DFT results

BaV13O18 in P1, (2-32) surface, ending in BaV13O18 over BaV13O18
functional: r2SCAN+U
average surface energy: 1.21 J/m²
mean direction-averaged surface stress (tensile positive): 1.8 N/m

NbFe4Ru(100) slab in F-43m, cubic, outermost layer Nb, subsurface 2 Fe and, on the other side, outermost layer 2 Fe, subsurface Ru
functional: r²SCAN
average surface energy: 2.74 J/m²
mean direction-averaged surface stress (tensile positive): 2.3 N/m